DFT results

Crystal & Space group & System & Functional & Remark & Result \\
\hline
the gas-phase dissociative ionization e⁻ + PO2F → PO2⁺ + F + 2 e⁻ & - & - & CCSD(T)//ωB97X-D3(BJ) & not checked against measurements & thermochemical threshold energy at 0 K 15.84 eV \\
an interstitial O2 molecule in amorphous In-Zn oxide (In:Zn = 2:1) & - & at a site beside a void where it rests at charge 0 as a triplet O2 molecule, with O bonded to Zn at 2.18 Å, In at 2.62 Å, and O bonded to In at 2.59 Å, Fermi level at the conduction band minimum, against O2 gas & r2SCAN meta-GGA & a learned potential made the glass; not checked against measurements, and a related check on crystals missed; without dispersion; one site in one model; in a larger cell the conduction band may take its electrons & formation energy (charge -2) 1.15 eV \\
amorphous SiO2 surface with an OH density of 4.1 nm⁻² & - & reaction O-H* + GeH4 → O-GeH3* + H2, 1.45 nm² cell, gas at 10 Pa & transition-state theory on optB88-vdW//r2SCAN+rVV10 & r2SCAN+rVV10 missed its lab check on sticking probabilities; one patch of a glass that a learned potential made; the adsorbed and transition states count from slightly different forms of the surface; the slab has a lower form & Arrhenius activation energy of the reaction from the adsorbed state (250 °C) 1.56 eV; log10 of the rate constant of the reaction from the adsorbed state in s⁻¹ (250 °C) -3.7 \\
reaction Rh(EtCp)(chd)* → Rh(EtCp)* + chd* on Rh(211) & - & chd: 1,3-cyclohexadiene & harmonic transition-state theory on r2SCAN+rVV10//rev-vdW-DF2 & the same calculation in rev-vdW-DF2 missed its lab check on barriers; DFT didn't follow the whole path; the slab's lower magnetic state isn't used & log10 of the forward rate constant in s⁻¹ (200 °C) 12.2; log10 of the forward rate constant in s⁻¹ (300 °C) 12.5; log10 of the forward rate constant in s⁻¹ (400 °C) 12.7; log10 of the backward rate constant in s⁻¹ (300 °C, per site at unit coverages) -3.4; log10 of the reaction probability per collision from the gas (300 °C) 0.0 \\
HCHO* dissociation into CH2* and O* on the Si-terminated C49-TiSi2(021) surface (a < c < b) & - & - & optB88-vdW//rev-vdW-DF2 & the same calculation in rev-vdW-DF2 missed its lab check & energy of the transition state relative to the gas-phase reactant -1.37 eV \\
WOCl4 + CH3OH → W(CH3O)(OH)Cl4 (addition, gas phase) & - & - & PW6B95-D3(BJ)//ωB97X-D3(BJ) & not checked against measurements & reaction enthalpy at 298 K -37.0 kJ/mol \\
the reaction MoCp2Cl2* + Si(CH3)3* → MoCp2Cl* + SiCl(CH3)3* on Mo(110) & - & - & rev-vdW-DF2 & the barrier may be far too high, as the path may not begin at the reactant's lowest pose & Mo-Cl distance in the transition state (breaking bond) 4.59 Å; Cl-Si distance in the transition state (forming bond) 3.46 Å; magnitude of the transition state's imaginary frequency (rigid slab) 41 cm-1; net Bader charge on the adsorbate in the transition state -1.34 e; zero-point correction to the forward barrier 0.03 eV \\
dissociation of Al(N(CH3)2)3Br* into Al(N(CH3)2)2Br* and N(CH3)2* on Al/Sc-terminated Al3Sc(111) & - & - & r2SCAN+rVV10//rev-vdW-DF2 & this method puts whole depositions too far uphill & reaction energy (each species adsorbed separately) -0.07 eV \\
the reaction Ru(CH3)Cl(CO)3* + H* → RuCl(CO)3* + CH4* on Ru(0001) & - & - & rev-vdW-DF2 & this method puts whole depositions too far uphill & reaction energy (each species adsorbed separately) -0.32 eV \\
amorphous TiO2 surface with an OH density of 4.1 nm⁻² & - & H2 adsorbed on a full inhibitor layer of (dimethylamino)trimethylsilane (bound by SiMe3(NMe2) + H* → SiC3H9* + C2H7N; 3.4 per nm²), 1.46 nm² cell & transition-state theory on optB88-vdW//r2SCAN+rVV10 & r2SCAN+rVV10 missed its lab check on layers' densities and losses; one patch of a glass that a learned potential made & log10 of the rate constant of molecular desorption in s⁻¹ (150 °C) 12.9; log10 of the rate constant of molecular desorption in s⁻¹ (250 °C) 13.0; log10 of the rate constant of molecular desorption in s⁻¹ (350 °C) 13.0; log10 of the rate constant of molecular desorption in s⁻¹ (450 °C) 13.1 \\
a free-standing (110) film of 16 cation layers cut from rock salt (Fm-3m) AlN & - & bare & r2SCAN+rVV10 & not checked against measurements & effective coordination number in cation layer 1 (counted from the surface, mean of both faces) 3.9; effective coordination number in cation layer 2 (counted from the surface, mean of both faces) 5.8; effective coordination number in cation layer 3 (counted from the surface, mean of both faces) 6.0; effective coordination number in cation layer 4 (counted from the surface, mean of both faces) 6.0; effective coordination number in cation layer 5 (counted from the surface, mean of both faces) 6.0; effective coordination number in cation layer 6 (counted from the surface, mean of both faces) 6.0 \\
MgNi2P (magnesium nickel phosphide) & No. 62 & r2SCAN structure, axes c < b < a & DFT (PBEsol) & - & mean Fermi velocity 3.11 ×10⁵ m/s \\
polar orthorhombic (Pca21) HfO2 with Ba on 3.12% of the cation sites and compensating vacancies on 1.56% of the O sites & - & (111) film at -3% biaxial strain, one quasi-random Hf31BaO63 cell, single domain, axis 1 the long one and 3 along the polarization as counted from fluorite & r2SCAN+rVV10 & not checked against measurements & piezoelectric constant d33,f of a clamped film (along its normal) -3.77 pm/V \\
wurtzite Al0.67Sc0.33N with Mg on 4.17% of the cation sites and O on 4.17% of the anion sites & - & stress-free, one quasi-random Al30Sc16Mg2N46O2 cell, single domain & r2SCAN+rVV10 & not checked against measurements & elastic constant C11 305 GPa; elastic constant C12 152 GPa; elastic constant C13 134 GPa; elastic constant C33 186 GPa; elastic constant C44 104 GPa \\
amorphous mixed oxide of indium, gallium and zinc in the atomic proportions 1:1:2 & - & O atom (neighbours Ga at 1.88 Å (which has 4 O), In at 2.09 Å (6 O), In at 2.16 Å (5 O); 2.43 Å from the defect) at interstitial H (charge -1; as H on metal; nearest metals Ga at 1.6 Å, Ga at 2.4 Å, In at 2.4 Å, Zn at 2.5 Å and Zn at 3.2 Å) & LAK ΔSCF on r2SCAN geometries & not checked against measurements; a learned potential made the glass; usually not the lowest form at this charge; without the cell's charged background, about 0.2 eV higher per unit of positive charge & core-level O 1s binding-energy shift (relative to its element's mean in the defect-free film) -0.62 eV \\
antipolar Pbca ZrO2 co-doped with 6.25% Ga on the cation sublattice and 3.12% F on the anion sublattice & - & stress-free, one quasi-random Zr30Ga2O62F2 cell & DFT (PBEsol) & not checked against measurements & energy relative to the polar Pca21 phase 3.1 meV per formula unit \\
pristine (010) facet of Pnma NiSi (smallest lattice constant b) & - & O atom (in OH; bonded to H, and to Si of the surface; accepting an H bond from O) of reacted H2O2 (split into 2 × OH (on Si)), coverage 0.89 per nm² & PBEsol ΔSCF on r2SCAN+rVV10 geometries & not checked against measurements; the thin slab distorts; the surface is metastable, as it has a lower form; other products may be lower & core-level O 1s binding-energy shift (relative to O bonded to H and O in gaseous H2O2, after adding the adsorbate-free surface's work function) -4.16 eV \\
clean (111) surface of copper & - & reaction RuCp2 → C10H9Ru* + H* (by C-H scission; RuCp2 = bis(cyclopentadienyl)ruthenium) at a full inhibitor layer of ethanol (bound by EtOH → C2H5O* + ½ H2; 4.7 per nm²), less one molecule per cell,, 1.48 nm² cell & rev-vdW-DF2//r2SCAN+rVV10 & not checked against measurements; the inhibitors move aside, over an unknown barrier & reaction energy (from the separated reactants to the adsorbed products) 0.32 eV \\
pair of neutral He and Lu atoms in vacuum & - & lowest electronic state found, relative to the separate atoms & scalar-relativistic ωB97M-V & not checked against measurements & interaction energy (0.1 Å apart) 8864.3 eV; interaction energy (0.125 Å apart) 6076.8 eV; interaction energy (0.15 Å apart) 4364.4 eV; interaction energy (0.2 Å apart) 2433.1 eV; interaction energy (0.25 Å apart) 1469.5 eV; interaction energy (0.3 Å apart) 951.6 eV \\
(001) SnF4 surface & - & reaction Sn* + F* + H(Me2amd)(g) → Sn(Me2amd)* + HF(g) (Me2amd = N,N'-dimethylacetamidinate) at a top Sn atom (originally bonded to 6 F), 1.65 nm² cell & rev-vdW-DF2//r2SCAN+rVV10 & not checked against measurements & reaction energy of the ligand's uptake -0.76 eV \\
clean w-ZnO(10-10) & - & top Zn atom (originally bonded to 3 O) carrying 1 OCH3 (the surface has 1 H on its O atoms), 1.34 nm² cell & r2SCAN+rVV10 & a state may be metastable & Bader charge of the Zn atom 1.31 e; total Bader charge of the ligands -0.66 e; outward displacement of the Zn atom 0.41 Å; length of the Zn atom's shortest bond to the surface 1.91 Å; number of the Zn atom's remaining bonds to the surface 3 \\
BaTiO3(001) thin-film capacitor (polar tetragonal P4mm phase) with TiN(001) electrodes at zero bias (short circuit) & - & 17 cation planes thick, ending in TiO2, rock-salt TiN strained to fit the film, abrupt single-domain model, planes counted from the interface that the polarization points away from & r2SCAN+rVV10 & not checked against measurements; the electrode is strained by up to 6.1% & out-of-plane polar cation-anion offset in cation plane 13 0.09 Å; out-of-plane polar cation-anion offset in cation plane 14 0.06 Å; out-of-plane polar cation-anion offset in cation plane 15 0.06 Å; out-of-plane polar cation-anion offset in cation plane 16 0.04 Å; out-of-plane polar cation-anion offset in cation plane 17 -0.01 Å \\
SiHF3(ads) → SiHF2(ads) + F(ads) on hexagonal MoSi2(10-11) (Si termination) & - & - & harmonic transition-state theory on RPBE//rev-vdW-DF2 & - & log10 of the forward rate constant in s⁻¹ (200 °C) -1.4; log10 of the forward rate constant in s⁻¹ (300 °C) 0.8; log10 of the forward rate constant in s⁻¹ (400 °C) 2.4; log10 of the reaction probability per collision from the gas (300 °C) -15.2 \\
P4mm PbTiO3(001) ferroelectric capacitor with SrO-terminated SrRuO3(001) top and bottom electrodes in short circuit & - & 17 cation planes thick, ending in TiO2, cubic perovskite SrRuO3 strained to fit the film, abrupt single-domain model, with Al in place of all the outermost cations at its top interface, polarized toward the top interface & LDA on r2SCAN+rVV10 geometries & not checked against measurements; carriers spilled into the film in r2SCAN+rVV10, so barriers and fields reflect a pinned band edge, not the interface; sensitive to spin in the reference capacitor; carriers spilled into the film in r2SCAN+rVV10, so barriers and fields reflect a pinned band edge, not the interface in the reference capacitor & shift of the top interface's electron barrier from the stoichiometric interface's 0.87 eV \\
Si0.5Ge0.5(100)(2×1)-H with all dimer atoms singly H-terminated & - & reaction Si-H* + WF6 → Si-WF5* + HF (ligand exchange on a hydrogen-ended surface), 1.22 nm² cell & rev-vdW-DF2//r2SCAN+rVV10 & not checked against measurements; one random arrangement of the alloy & adsorption energy before reaction (negative if bound) -0.30 eV; reaction energy (from the separated reactants to the separated products) 0.99 eV; reaction energy (from the separated reactants to the adsorbed products, before desorption) 0.88 eV; desorption energy of the gaseous product 0.11 eV \\
SiMe3Cl adsorbed on θ-TaN(0001), with a full layer of NH in the places of the next N & - & coverage 1.12 per nm², intact & rev-vdW-DF2 & not checked against measurements; an idealized termination & adsorption energy (negative if bound) -0.41 eV \\
Si3Ge (P-4m2) doped with aluminum to 3.8×10²⁰ cm⁻³ (3.12% of the germanium sites) & - & ordered alloy, periodic array of neutral dopants, at the undoped r2SCAN lattice, no spin-orbit coupling & TASK on r2SCAN geometries & not checked against measurements & number of free holes per dopant 1 \\
4H-SiC & P63mc & Ru on Si's site, 4H polytype, hexagonal (h) Si site, neutral, averaged over directions & r2SCAN + T-matrix and Boltzmann transport & this method missed its lab check & threshold defect concentration (lowering the lattice thermal conductivity at 300 K by 10%) 1.5e+18 cm⁻³; threshold defect concentration (lowering the lattice thermal conductivity at 300 K by 50%) 5.4e+19 cm⁻³ \\
reaction Ni(dmap)* → Ni* + dmap* on Si-terminated NiSi2(111) & - & dmap: 1-dimethylamino-2-propoxide & RPBE//rev-vdW-DF2 & no saddle was found on the path & energy of the proposed path's top above the adsorbed reactant 0.30 eV \\
a (001) superlattice of anatase TiO2 and SnO2 & - & 1 and 1 cation planes in turn, stress-free, space group I-4m2 & r2SCAN+rVV10 & not checked against measurements & effective coordination number of Ti 6; largest displacement of Ti from its ideal site 0.00 Å; largest displacement of O from its ideal site 0.13 Å \\
pair of neutral Sn and Xe atoms in vacuum & - & lowest electronic state found, relative to the separate atoms & scalar-relativistic r2SCAN & not checked against measurements & interaction energy (0.35 Å apart) 9747.6 eV; interaction energy (0.4 Å apart) 6832.4 eV; interaction energy (0.45 Å apart) 4938.7 eV; interaction energy (0.5 Å apart) 3652.7 eV; interaction energy (0.6 Å apart) 2057.0 eV; interaction energy (0.7 Å apart) 1217.9 eV \\
the gas-phase dissociative electron attachment e⁻ + Zr(MeCp)2(OMe) → Zr(MeCp)2 + OCH3⁻ & - & - & ωB97M-V//ωB97X-D3(BJ) & not checked against measurements & thermochemical threshold energy at 0 K 3.34 eV \\